formula & space group & system & functional & remark & result \\
\hline
ZrSiO4 (zirconium silicate) & I41/amd, tetragonal & magnesium incorporated on the silicon sublattice (Mg_Si), 1/6 substitution & SCAN & - & total spin magnetic moment of the cell 2 Bohr magnetons; largest atomic spin magnetic moment 0.298 Bohr magnetons \\
wolframite-type indium vanadate & - & zirconium incorporated on the vanadium sublattice (Zr_V), 1/4 substitution & DFT-PBEsol & - & total spin magnetic moment of the cell 1 Bohr magnetons; largest atomic spin magnetic moment 0.149 Bohr magnetons \\
8H-zinc sulfide & - & ruthenium incorporated on the zinc sublattice (Ru_Zn) (site 2 of 4), 1/24 substitution & r²SCAN+D3(BJ)-ATM & - & total spin magnetic moment of the cell 2 Bohr magnetons; largest atomic spin magnetic moment 1.296 Bohr magnetons \\
Mn2CoAl & F-43m, cubic & zinc incorporated on the manganese sublattice (Zn_Mn) (next to 4 Co and 4 Mn), 1/16 substitution & DFT-PBEsol & doubtful & total spin magnetic moment of the cell 11 Bohr magnetons; largest atomic spin magnetic moment 2.433 Bohr magnetons \\
wurtzite indium nitride & - & manganese incorporated on the indium sublattice (Mn_In), dopant: Mn, 6.25% & OFR2 & - & total spin magnetic moment of the cell 3.927 Bohr magnetons; largest atomic spin magnetic moment 3.433 Bohr magnetons \\
chalcopyrite silver aluminum selenide & I-42d, tetragonal & zirconium incorporated on the silver sublattice (Zr_Ag), 1/10 substitution & DFT-r2SCAN & doubtful: the moment doesn't fit the electron count, so bands are partly filled on this k-mesh & total spin magnetic moment of the cell 2.49 Bohr magnetons; largest atomic spin magnetic moment 1.239 Bohr magnetons \\
Mg3VO4 & Cmmm, orthorhombic & tantalum incorporated on the vanadium sublattice (Ta_V), 1/4 substitution & optB88-vdW & - & total spin magnetic moment of the cell 0.018 Bohr magnetons; largest atomic spin magnetic moment 2.404 Bohr magnetons \\
ordered In0.5Ga0.5Se0.875Te0.125 & Pm, monoclinic & lead incorporated on the indium sublattice (Pb_In) (site 1 of 4), 1/8 substitution & GAM & doubtful & total spin magnetic moment of the cell 0.185 Bohr magnetons; largest atomic spin magnetic moment 0.030 Bohr magnetons \\
YScAl2N4 & R3m & Pb substituting for Y, 1 in 4 & r²SCAN+rVV10 & - & total spin magnetic moment of the cell 0.969 Bohr magnetons; largest atomic spin magnetic moment 0.148 Bohr magnetons \\
hexagonal zinc indium sulfide & P-3m1, trigonal & lead incorporated on the indium sublattice (Pb_In) (6-fold site), 1/12 substitution & r²SCAN+rVV10 & doubtful & total spin magnetic moment of the cell 1 Bohr magnetons \\
CoAl2S4 & I41/amd & P substituting for S, 1 in 16 & r²SCAN+rVV10 & not the ground state; doubtful: the moment doesn't fit the electron count, so bands are partly filled on this k-mesh & total spin magnetic moment of the cell 11.46 Bohr magnetons; largest atomic spin magnetic moment 2.413 Bohr magnetons \\
Sc2InN3 & Pmmm & neutral Sc vacancy (site 2 of 3), 48-atom cell & DD-PBE0 & doubtful & total spin magnetic moment of the cell 1 Bohr magnetons \\
KTaO3 (potassium tantalate) & R-3, rhombohedral & neutral potassium vacancy defect (Vac_K), supercell of 40 atoms & DFT-r2SCAN & - & total spin magnetic moment of the cell 0.998 Bohr magnetons; largest atomic spin magnetic moment 0.143 Bohr magnetons \\
Ba2LaTaO6 & R-3, rhombohedral & strontium incorporated on the tantalum sublattice (Sr_Ta), 1/4 substitution & r²SCAN+D3(BJ)-ATM & - & total spin magnetic moment of the cell 3 Bohr magnetons; largest atomic spin magnetic moment 0.415 Bohr magnetons \\
CoNi2CuAl4 & P4mm, tetragonal & neutral nickel on the aluminum site (Ni_Al) (next to 6 Al, 4 Cu and 4 Ni), supercell of 32 atoms & DFT-r2SCAN & doubtful & total spin magnetic moment of the cell 2.498 Bohr magnetons \\
chalcopyrite-type CuPN2 & - & hafnium incorporated on the copper sublattice (Hf_Cu), 1/10 substitution & AM05 & doubtful: the moment doesn't fit the electron count, so bands are partly filled on this k-mesh & total spin magnetic moment of the cell 1.965 Bohr magnetons; largest atomic spin magnetic moment 0.749 Bohr magnetons \\
half-Heusler TiPtGe & F-43m & Lu substituting for Ti, 1 in 8 & LAK & doubtful: the moment doesn't fit the electron count, so bands are partly filled on this k-mesh & total spin magnetic moment of the cell 0.559 Bohr magnetons; largest atomic spin magnetic moment 0.076 Bohr magnetons \\
ordered As2S1.5Te1.5 & - & bismuth incorporated on the tellurium sublattice (Bi_Te) (6-fold site) in a sheet, 1/6 substitution & r²SCAN+D3(BJ) & doubtful & total spin magnetic moment of the cell 0.333 Bohr magnetons; largest atomic spin magnetic moment 0.123 Bohr magnetons \\
α-cristobalite silica & P41212, tetragonal & neutral silicon vacancy defect (Vac_Si), supercell of 24 atoms & DFT-r2SCAN & - & total spin magnetic moment of the cell 4 Bohr magnetons; largest atomic spin magnetic moment 0.821 Bohr magnetons; median energy of optical transitions 3.746 eV \\
Ba5Cr5O14 & P-3m1, trigonal & sulfur incorporated on the oxygen sublattice (S_O) (2-fold site), 1/14 substitution & DFT-r2SCAN & not the ground state & total spin magnetic moment of the cell 12 Bohr magnetons; largest atomic spin magnetic moment 2.457 Bohr magnetons \\
cubic hafnium(IV) nitride & - & nickel incorporated on the hafnium sublattice (Ni_Hf), 1/12 substitution & optB88-vdW & doubtful: the moment doesn't fit the electron count, so bands are partly filled on this k-mesh & total spin magnetic moment of the cell 1.252 Bohr magnetons; largest atomic spin magnetic moment 0.659 Bohr magnetons \\
monoclinic yttrium niobate & - & barium incorporated on the niobium sublattice (Ba_Nb), 1/4 substitution & TM & - & total spin magnetic moment of the cell 3 Bohr magnetons; largest atomic spin magnetic moment 0.559 Bohr magnetons \\
MgGaAlO4 & Cm, monoclinic & zinc incorporated on the aluminum sublattice (Zn_Al) (6-fold site), 1/8 substitution & r²SCAN+rVV10 & - & total spin magnetic moment of the cell 1 Bohr magnetons; largest atomic spin magnetic moment 0.247 Bohr magnetons \\
Zn3Ta2O8 & C2/c, monoclinic & arsenic incorporated on the zinc sublattice (As_Zn) (site 1 of 2), 1/6 substitution & DFT-r2SCAN & - & total spin magnetic moment of the cell 0.999 Bohr magnetons; largest atomic spin magnetic moment 0.380 Bohr magnetons \\
ZnTe (zinc telluride) & P6422, hexagonal & nickel incorporated on the zinc sublattice (Ni_Zn), 1/12 substitution & PBEsol+SOC & doubtful: the moment doesn't fit the electron count, so bands are partly filled on this k-mesh & total spin magnetic moment of the cell 1.091 Bohr magnetons; largest atomic spin magnetic moment 0.700 Bohr magnetons; largest magnitude of the atomic orbital moment μL 0.111 Bohr magnetons \\
Al7As6Sb & R3m, rhombohedral & neutral arsenic vacancy defect (Vac_As) (site 1 of 6), supercell of 42 atoms & DFT-HSE06 & doubtful & total spin magnetic moment of the cell 0.500 Bohr magnetons; largest atomic spin magnetic moment 0.040 Bohr magnetons \\
In3PAs2 & Pm, monoclinic & iron incorporated on the indium sublattice (Fe_In) (site 3 of 6), dopant: Fe, 4.17% & DFT-r2SCAN & - & total spin magnetic moment of the cell 5 Bohr magnetons; largest atomic spin magnetic moment 3.590 Bohr magnetons \\
chalcopyrite copper aluminum disulfide & I-42d, tetragonal & molybdenum incorporated on the copper sublattice (Mo_Cu), 1/8 substitution & HLE16 & - & total spin magnetic moment of the cell 4.999 Bohr magnetons; largest atomic spin magnetic moment 3.883 Bohr magnetons \\
Ra2TeF2 & I4/mmm, tetragonal & antimony incorporated on the tellurium sublattice (Sb_Te), 1/5 substitution & DFT-HSE06 & - & total spin magnetic moment of the cell 1 Bohr magnetons; largest atomic spin magnetic moment 0.610 Bohr magnetons \\
MnS2O6F2 (manganese(II) fluorosulfate) & P-3, trigonal & neutral sulfur vacancy defect (Vac_S), supercell of 33 atoms & PBEsol+SOC & doubtful & total spin magnetic moment of the cell 8.996 Bohr magnetons; largest atomic spin magnetic moment 3.145 Bohr magnetons; largest magnitude of the atomic orbital moment μL 0.017 Bohr magnetons \\
4Hb-tantalum diselenide & P63/mmc, hexagonal & vanadium incorporated on the tantalum sublattice (site 2 of 2), dopant: V, 6.25% & r²SCAN+D3(BJ)-ATM & doubtful & total spin magnetic moment of the cell 5.765 Bohr magnetons \\
CsY2F7 & Cmmm, orthorhombic & neutral fluorine vacancy defect (Vac_F) (site 1 of 3), supercell of 40 atoms & r²SCAN+D3(BJ) & - & total spin magnetic moment of the cell 1 Bohr magnetons; largest atomic spin magnetic moment 0.057 Bohr magnetons \\